First-principles data

Formula  Case  Functional  Remark  Result
solution-phase oxidation by HO$_2$⁻ of the Si–Si linkage in SiH$_2$(OH)–Si(OH)$_3$ (a cluster mimicking silicon, with water as solvent)  3 more waters included explicitly, 1 mol dm⁻³ etchant, oxidation proceeds stepwise  PBE0-D3(BJ)/SMD//B3LYP-D4  this method missed its lab check  effective activation Gibbs energy at 25 °C (maximum rise above the lowest preceding minimum, reactants included) 36.0 kJ/mol; log10 of the Eyring rate constant per bond (s⁻¹) at 25 °C and 1 M etchant 6.5
cleavage of the B–N bond by aqueous F⁻ in the B(OH)$_2$-NHSiH$_3$ cluster model of SiBN  with 3 extra explicit water molecules and 1 M etchant, via an associative route other than the lowest route identified  ωB97M-V/C-PCM//B3LYP-D4  this method missed its lab check  effective activation Gibbs energy at 25 °C (maximum rise above the lowest preceding minimum, reactants included) 70.9 kJ/mol
aqueous oxidation of the Si-Si bond of SiF2-Si on an edge of a ten-atom cage cut from silicon and capped with H, as on a (100) face (a cluster model of silicon) by peracetic acid  3 more waters included explicitly, 1 mol dm⁻³ etchant, oxidation proceeds stepwise  LC-ωPBE-D3(BJ)/SMD//B3LYP-D4  this method missed its lab check  effective activation Gibbs energy at 25 °C (maximum rise above the lowest preceding minimum, reactants included) 68.0 kJ/mol; log10 of the Eyring rate constant per bond (s⁻¹) at 25 °C and 1 M etchant 0.9
H$_3$PO$_4$-induced splitting of the Si–N bond in a water-solvated silicon nitride cluster (Si(NH$_2$)$_2$F-NHSiH$_3$)  with 6 extra explicit water molecules and 1 M etchant, via an associative route  PBE0-D3(BJ)/SMD//B3LYP-D4  this method missed its lab check; probably overstates the barrier, as another protonated group would leave first; ωB97M-V's Si-N barriers are far below those from measured etch rates  effective activation Gibbs energy at 25 °C (maximum rise above the lowest preceding minimum, reactants included) 35.0 kJ/mol; log10 of the Eyring rate constant per bond (s⁻¹) at 25 °C and 1 M etchant 6.7
cleavage of the Si–C bond in Si(OH)$_3$-CH(SiH$_3$)$_2$ (model cluster for SiC or SiCO) by aqueous OH⁻  with 3 extra explicit water molecules and 1 M etchant, via an associative route  LC-ωPBE-D3(BJ)/SMD//B3LYP-D4  this method missed its lab check  effective activation Gibbs energy at 25 °C (maximum rise above the lowest preceding minimum, reactants included) 87.6 kJ/mol; log10 of the Eyring rate constant per bond (s⁻¹) at 25 °C and 1 M etchant -2.6
the aqueous cleavage of the Si-N bond of Si(NH2)2F-NHSiH3 (a cluster model of silicon nitride) by OH⁻  no further explicit waters, etchant at 1 mol/L, associative path  DLPNO-CCSD(T)/CBS//B3LYP-D4 plus ωB97M-V/SMD solvation  this method missed its lab check; with so few waters the separated reactants lie too high, so the etchant seems too reactive; ωB97M-V's Si-N barriers are far below those from measured etch rates  effective activation Gibbs energy at 25 °C (maximum rise above the lowest preceding minimum, reactants included) 72.9 kJ/mol; log10 of the Eyring rate constant per bond (s⁻¹) at 25 °C and 1 M etchant 0.0
Ge–F bond-breaking reaction in the aqueous acid hydrolysis of Ge(OH)$_3$-F by H$_3$O⁺  with 3 extra explicit water molecules and 1 M etchant, via an associative route  r2SCAN-D4/SMD//B3LYP-D4  this method missed its lab check; probably too high, as the hydronium must stay beside the bond  effective activation Gibbs energy at 25 °C (maximum rise above the lowest preceding minimum, reactants included) 56.2 kJ/mol; log10 of the Eyring rate constant per bond (s⁻¹) at 25 °C and 1 M etchant 2.9
the aqueous cleavage of the Si-O bond of Si(OSiH3)2(SiH3)-OSiH3 (a cluster model of silicon's native oxide) by OH⁻  3 further explicit waters, etchant at 1 mol/L, associative path  ωB97M-V/C-PCM//B3LYP-D4  this method missed its lab check  effective activation Gibbs energy at 25 °C (maximum rise above the lowest preceding minimum, reactants included) 46.8 kJ/mol; log10 of the Eyring rate constant per bond (s⁻¹) at 25 °C and 1 M etchant 4.6
aqueous cleavage of the Hf-O bond of Hf(OH)3-OAl(OH)2(H2O) (a cluster model of doped or mixed HfO2) by HF with H3O⁺  1 M pre-complexed etchant, +3 explicit H2O, new metal-ligand bond forms first  PBE0-D3(BJ)/SMD//B3LYP-D4  this method missed its lab check; the metal has fewer neighbors than in many solids, so may react far more easily than its film; the metal may hold too few waters; ωB97M-V's barriers on metals are below measured ones; forms with a further bridge, which can be much lower, were left out  effective activation Gibbs energy at 25 °C (maximum rise above the lowest preceding minimum, reactants included) 44.5 kJ/mol; log10 of the per-bond transition state theory rate in s⁻¹ at 25 °C with 1 M preformed etchant complex 5.0
the aqueous cleavage of the Si-O bond of Si(OSiH3)F2-OSiH3 (a cluster model of SiO2) by HF with H3PO4  3 further explicit waters, etchant at 1 mol/L, its parts already together, associative path  ωB97M-V/C-PCM//B3LYP-D4  this method missed its lab check  effective activation Gibbs energy at 25 °C (maximum rise above the lowest preceding minimum, reactants included) 67.4 kJ/mol; log10 of the per-bond transition state theory rate in s⁻¹ at 25 °C with 1 M preformed etchant complex 1.0
aqueous HF/acetic acid etch step that breaks the Si-O bond of the SiO$_2$ model cluster Si(OSiH$_3$)$_2$F-OSiH$_3$  with 3 extra water molecules treated explicitly, 1 mol L⁻¹ preassembled etchant, via an associative pathway  ωB97M-V/C-PCM//B3LYP-D4  this method missed its lab check  effective activation Gibbs energy at 25 °C (maximum rise above the lowest preceding minimum, reactants included) 58.2 kJ/mol; log10 of the per-bond transition state theory rate in s⁻¹ at 25 °C with 1 M preformed etchant complex 2.6
aqueous-phase reaction of HF$_2$⁻ with Si(OH)$_2$F-SiH$_3$ (Si cluster model) that breaks the Si-Si bond  with 3 extra explicit water molecules and 1 M etchant, via an associative route  PBE0-D3(BJ)/SMD//B3LYP-D4  this method missed its lab check  effective activation Gibbs energy at 25 °C (maximum rise above the lowest preceding minimum, reactants included) 66.7 kJ/mol; log10 of the Eyring rate constant per bond (s⁻¹) at 25 °C and 1 M etchant 1.1
H$_3$PO$_4$-induced Si–O bond scission in Si(CH$_3$)$_2$(OH)–OSiH$_3$ (low-k OSG cluster model) in water  with 3 extra explicit water molecules and 1 M etchant, via an associative route other than the lowest route identified  PBE0-D3(BJ)/SMD//B3LYP-D4  this method missed its lab check  effective activation Gibbs energy at 25 °C (maximum rise above the lowest preceding minimum, reactants included) 105.6 kJ/mol
HF-induced splitting of the Si–N bond in a water-solvated silicon nitride cluster (Si(NHSiH$_3$)(NH$_2$)$_2$-NHSiH$_3$)  with 3 extra explicit water molecules and 1 M etchant, via an associative route  PBE0-D3(BJ)/SMD//B3LYP-D4  this method missed its lab check; probably overstates the barrier, as another protonated group would leave first; ωB97M-V's Si-N barriers are far below those from measured etch rates  effective activation Gibbs energy at 25 °C (maximum rise above the lowest preceding minimum, reactants included) 59.4 kJ/mol; log10 of the Eyring rate constant per bond (s⁻¹) at 25 °C and 1 M etchant 2.4
aqueous cleavage of the Si-Si bond of Si(OH)-Si under the dimer of a nine-atom cage cut from Si(100) and capped with H (a cluster model of silicon) by water  in pure water, 3 extra waters treated explicitly, associative pathway other than the most favorable one found  ωB97M-V/SMD//B3LYP-D4  this method missed its lab check  effective activation Gibbs energy at 25 °C (maximum rise above the lowest preceding minimum, reactants included) 90.9 kJ/mol
the aqueous cleavage of the Ge-O bond of Ge(OH)3-OH by H3PO4  3 further explicit waters, etchant at 1 mol/L, an alternative to the lowest path found, associative path  ωB97M-V/C-PCM//B3LYP-D4  this method missed its lab check  effective activation Gibbs energy at 25 °C (maximum rise above the lowest preceding minimum, reactants included) 44.0 kJ/mol
hydrolytic cleavage in water, aided by HF, of the silicon–fluorine bond of fluorinated SiO$_2$ modeled as a Si(OSiH$_3$)(OH)$_2$–F cluster  with 3 extra explicit water molecules and 1 M etchant, via an associative route other than the lowest route identified  ωB97M-V/C-PCM//B3LYP-D4  this method missed its lab check  effective activation Gibbs energy at 25 °C (maximum rise above the lowest preceding minimum, reactants included) 92.0 kJ/mol
Ge-H bond cleavage in Ge(SiH$_3$)F$_2$-H (SiGe cluster model) by aqueous OH⁻  with 3 extra explicit water molecules and 1 M etchant, via an associative route  ωB97M-V/SMD//B3LYP-D4  this method missed its lab check; rough, as its top isn't a saddle; ωB97M-V's barriers for Ge and SiGe are far above those from measured etch rates  effective activation Gibbs energy at 25 °C (maximum rise above the lowest preceding minimum, reactants included) 130.5 kJ/mol; log10 of the Eyring rate constant per bond (s⁻¹) at 25 °C and 1 M etchant -10.1; Eyring log(k$_2$/M⁻¹ s⁻¹) per bond at 25 °C and infinite dilution -1.1
the aqueous cleavage of the Si-C bond of Si(OH)3-CH3 (a cluster model of a low-k organosilicate) by water (helped by NH3)  3 further explicit waters, etchant at 1 mol/L, associative path  r2SCAN-D4/SMD//B3LYP-D4  this method missed its lab check  effective activation Gibbs energy at 25 °C (maximum rise above the lowest preceding minimum, reactants included) 152.6 kJ/mol; log10 of the Eyring rate constant per bond (s⁻¹) at 25 °C and 1 M etchant -13.9
rupture of the Si–N linkage of Si(NHSiH$_3$)$_2$(OH)-NHSiH$_3$, a molecular model of silicon nitride, by HF together with H$_3$PO$_4$ in aqueous medium  with 3 extra water molecules treated explicitly, 1 mol L⁻¹ preassembled etchant, via an associative pathway  ωB97M-V/C-PCM//B3LYP-D4  this method missed its lab check; another path, with a much lower barrier, may be taken instead; ωB97M-V's Si-N barriers are far below those from measured etch rates  Gibbs free energy barrier at 25 °C (largest rise from the reactants or any preceding minimum, including off-path minima) 78.8 kJ/mol; log10 of the per-bond transition state theory rate in s⁻¹ at 25 °C with 1 M preformed etchant complex -1.0
aqueous cleavage of the Ga-O bond of Ga(OH)2(H2O)-OSn(OH)3 (a cluster model of an oxide of In, Ga, Zn or Sn, such as IGZO or ITO) by HF2⁻  pathway with the entering group first bound to the metal, at 1 M etchant with 3 more explicit waters  ωB97M-V/SMD//B3LYP-D4  this method missed its lab check; the metal has fewer neighbors than in many solids, so may react far more easily than its film; the metal may hold too few waters; ωB97M-V's barriers on metals are below measured ones; forms with a further bridge, which can be much lower, were left out  effective activation Gibbs energy at 25 °C (maximum rise above the lowest preceding minimum, reactants included) 19.4 kJ/mol; log10 of the Eyring rate constant per bond (s⁻¹) at 25 °C and 1 M etchant 9.4
the aqueous cleavage of the Si-O bond of Si(OH)2-O in the ring Si(OH)2O(SiH2O) (a cluster model of strained SiO2) by HF  3 further explicit waters, etchant at 1 mol/L, associative path  DLPNO-CCSD(T)/CBS//B3LYP-D4 plus ωB97M-V/SMD solvation  this method missed its lab check  effective activation Gibbs energy at 25 °C (maximum rise above the lowest preceding minimum, reactants included) 36.7 kJ/mol; log10 of the Eyring rate constant per bond (s⁻¹) at 25 °C and 1 M etchant 6.4
reaction Si(OH)$_3$-OHf(OH)$_3$ + H2O (aqueous Si–O cleavage, Hf silicate cluster model)  in pure water, 3 extra waters treated explicitly, associative pathway other than the most favorable one found  PBE0-D3(BJ)/SMD//B3LYP-D4  this method missed its lab check; the metal has fewer neighbors than in many solids, so may react far more easily than its film; the metal may hold too few waters; forms with a further bridge, which can be much lower, were left out  effective activation Gibbs energy at 25 °C (maximum rise above the lowest preceding minimum, reactants included) 90.7 kJ/mol
Si–N scission by HF$_2$⁻(aq) at Si(OH)$_2$-NH in cyclo-Si(OH)$_2$NH(SiH$_2$NH)$_2$ (Si3N4 cluster model)  with 3 extra explicit water molecules and 1 M etchant, via an associative route other than the lowest route identified  r2SCAN-D4/SMD//B3LYP-D4  this method missed its lab check; ωB97M-V's Si-N barriers are far below those from measured etch rates  effective activation Gibbs energy at 25 °C (maximum rise above the lowest preceding minimum, reactants included) 54.6 kJ/mol
peracetic acid (PAA) oxidation of the Si–Si bond of the Si model cluster SiH$_2$(OH)–SiH(SiH$_3$)$_2$ in aqueous solution  3 additional explicit water molecules, 1 M etchant, stepwise oxidation, alternative to the lowest pathway found  r2SCAN-D4/SMD//B3LYP-D4  this method missed its lab check  effective activation Gibbs energy at 25 °C (maximum rise above the lowest preceding minimum, reactants included) 57.0 kJ/mol
Si–Si bond breaking by H$_3$PO$_4$ attack on SiH(SiH$_3$)$_2$-SiH$_3$ in water (cluster model for Si)  direct reaction in 1 M etchant without forming an adduct, 3 extra explicit solvent waters  r2SCAN-D4/SMD//B3LYP-D4  this method missed its lab check  effective activation Gibbs energy at 25 °C (maximum rise above the lowest preceding minimum, reactants included) 145.3 kJ/mol; log10 of the Eyring rate constant per bond (s⁻¹) at 25 °C and 1 M etchant -12.7
the aqueous cleavage of the Hf-O bond of HfF3-OSi(OH)3 (a cluster model of a silicate of Hf) by H2O2 (keeping its O-O bond)  3 further explicit waters, etchant at 1 mol/L, a path on which the metal first binds the new group  ωB97M-V/SMD//B3LYP-D4  this method missed its lab check; the metal has fewer neighbors than in many solids, so may react far more easily than its film; the metal may hold too few waters; ωB97M-V's barriers on metals are below measured ones; forms with a further bridge, which can be much lower, were left out  effective activation Gibbs energy at 25 °C (maximum rise above the lowest preceding minimum, reactants included) 60.3 kJ/mol; log10 of the Eyring rate constant per bond (s⁻¹) at 25 °C and 1 M etchant 2.2
cleavage of the Si–C bond in Si(OH)$_3$-C(SiH$_3$)$_3$ (model cluster for SiC or SiCO) by aqueous HF$_2$⁻  with 3 extra explicit water molecules and 1 M etchant, via an associative route  PBE0-D3(BJ)/SMD//B3LYP-D4  this method missed its lab check  effective activation Gibbs energy at 25 °C (maximum rise above the lowest preceding minimum, reactants included) 81.8 kJ/mol; log10 of the Eyring rate constant per bond (s⁻¹) at 25 °C and 1 M etchant -1.5
Ta-O hydrolysis step in acidic wet etching of Ta$_2$O$_5$ (modeled by the TaO(OH)$_2$-OTaO(OH)$_2$ cluster) with aqueous H$_3$O⁺  1 further explicit water, etchant at 1 mol/L, hydrolysis  PBE0-D3(BJ)/SMD//B3LYP-D4  this method missed its lab check; rough, as its top isn't a saddle; the metal has fewer neighbors than in many solids, so may react far more easily than its film; the metal may hold too few waters; with so few waters the separated reactants lie too high, so the etchant seems too reactive; ωB97M-V's barriers on metals are below measured ones; forms with a further bridge, which can be much lower, were left out  effective activation Gibbs energy at 25 °C (maximum rise above the lowest preceding minimum, reactants included) 46.3 kJ/mol; log10 of the Eyring rate constant per bond (s⁻¹) at 25 °C and 1 M etchant 4.7
the aqueous cleavage of the Si-O bond of Si(CH3)3-OSiH3 (a cluster model of a low-k organosilicate) by water (helped by F⁻)  3 further explicit waters, etchant at 1 mol/L, direct path with no adduct  ωB97M-V/SMD//B3LYP-D4  this method missed its lab check  effective activation Gibbs energy at 25 °C (maximum rise above the lowest preceding minimum, reactants included) 114.2 kJ/mol; log10 of the Eyring rate constant per bond (s⁻¹) at 25 °C and 1 M etchant -7.2; Eyring log(k$_2$/M⁻¹ s⁻¹) per bond at 25 °C and infinite dilution -7.2
oxidative attack of H$_2$O$_2$ on the Si–Si bond of SiH(SiH$_3$)F–SiH$_3$ (a cluster representing silicon) in water  3 more waters included explicitly, 1 mol dm⁻³ etchant, oxidation proceeds stepwise  PBE0-D3(BJ)/SMD//B3LYP-D4  this method missed its lab check  effective activation Gibbs energy at 25 °C (maximum rise above the lowest preceding minimum, reactants included) 63.1 kJ/mol; log10 of the Eyring rate constant per bond (s⁻¹) at 25 °C and 1 M etchant 1.7
OH⁻-induced cleavage in water of the Si-Cl bond of Si(OSiH$_3$)$_3$-Cl (a model cluster for SiO$_2$ containing Cl residues)  direct reaction in 1 M etchant without forming an adduct, 3 extra explicit solvent waters  PBE0-D3(BJ)/SMD//B3LYP-D4  this method missed its lab check  effective activation Gibbs energy at 25 °C (maximum rise above the lowest preceding minimum, reactants included) 55.3 kJ/mol; log10 of the Eyring rate constant per bond (s⁻¹) at 25 °C and 1 M etchant 3.1